{"formula": "orthorhombic SnSi₉Ge₂", "sg": "Fmm2, no. 42", "xc": "r2SCAN meta-GGA", "enthalpy of formation [eV atom⁻¹]": 0.2}
{"formula": "Cu", "sg": "Fm-3m", "case": "(110) surface, 11.3 Å film", "xc": "DFT (PBE)", "calculated energy gap [eV]": 0.0, "experimental value": "bulk Cu (Fm-3m): band gap 0 eV (a metal, no gap)"}
{"formula": "Ba4Cl5F3", "sg": "Pm", "xc": "PBE+D3(BJ)", "cell volume per atom [Å³/atom]": 26}
{"formula": "cubic K₂MoCl₆(1 1 1) surface", "sg": "Fm3̄m, no. 225", "case": "16.8 Å thick layer", "xc": "DFT (PBEsol)", "calculated energy gap [eV]": 0.0}
{"formula": "monoclinic CoNiGeSi", "sg": "P2₁, no. 4", "xc": "PET-OMat-S (machine-learned potential)", "cell volume per atom [Å³/atom]": 12}
{"formula": "Bi-I(0001) surface", "case": "15.5 Å thick layer", "xc": "DFT (PBEsol)", "remark": "doubtful", "mean density of states in a window of roughly ±0.2 eV centred on E_F [states/eV per atom]": 0.135}
{"formula": "orthorhombic LiSiNO", "sg": "Pca2₁, no. 29", "case": "manganese incorporated on the lithium sublattice, 1 in every 8 substituted", "xc": "PBE+U", "total magnetic moment per cell [μB]": 4, "highest spin magnetic moment among all atomic sites [μB]": 4.032}
{"formula": "trigonal HfSn₂S₅Se", "sg": "P3m1, no. 156", "case": "antimony incorporated on the sulfur sublattice (site 1 of 5), doped with 5% antimony", "xc": "optB86b-vdW", "remark": "doubtful: the moment doesn't fit the electron count, so bands are partly filled on this k-mesh", "total magnetic moment per cell [μB]": 0.556, "highest spin magnetic moment among all atomic sites [μB]": 0.111}
{"formula": "trigonal PtSeTe", "sg": "P3m1, no. 156", "xc": "PBE+D3(BJ)", "cell volume per atom [Å³/atom]": 22}
{"formula": "NbIr₃", "case": "slab model of the (111) surface, approx. thickness 9 Å, Rh instead of the outermost Ir", "xc": "DFT (PBE)", "mean density of states in a window of roughly ±0.2 eV centred on E_F [states/eV per atom]": 0.900}
{"formula": "Bi2Sb4Se6Te3", "sg": "C2/m", "case": "sheet, 2 layers", "xc": "PBE+D3", "electron affinity [eV]": 4.7}
{"formula": "tetragonal NaBiF₂Cl₂", "sg": "P4mm, no. 99", "case": "bromine incorporated on the chlorine sublattice (next to 4 Bi, 4 Cl, 4 F and 1 Na), 1 in every 8 substituted", "xc": "HSE06@PBE", "calculated width of the largest electronic gap close to E_F [eV]": 3.817, "calculated E_gap (HOMO-LUMO) [eV]": 3.817}
{"formula": "trigonal In₃AlGa₂N₆", "sg": "P31m, no. 157", "xc": "AM05", "average electron effective mass [m0]": 0.10}
{"formula": "monoclinic ordered In₀.₅Ga₀.₅S₀.₂₅Se₀.₇₅", "sg": "Cm, no. 8", "xc": "r²SCAN+D3(BJ)", "unit-cell parameter a [Å]": 16.52, "b lattice parameter [Å]": 3.842, "unit-cell edge length c [Å]": 6.653, "density [g cm⁻³]": 5.066, "average nearest-neighbour interatomic distance [Å]": 2.508, "lattice angle β of the conventional cell [degrees]": 97.77}
{"formula": "rhombohedral YAlO₃", "sg": "R3̄c, no. 167", "xc": "DFT (PBE)", "unit-cell parameter a [Å]": 5.306, "unit-cell edge length c [Å]": 12.76, "density [g cm⁻³]": 5.250, "average nearest-neighbour interatomic distance [Å]": 1.976, "minimum atomic pair distance r_min [Å]": 1.908, "experimental value": "YAlO3 (perovskite, Pnma): density 5.37 g/cm³ (single crystal)"}
{"formula": "rock-salt NbC", "sg": "Fm-3m", "xc": "DFT-LDA", "mean density of states in a window of roughly ±0.2 eV centred on E_F [states/eV per atom]": 0.362, "average v_F [10⁵ m/s]": 8.147}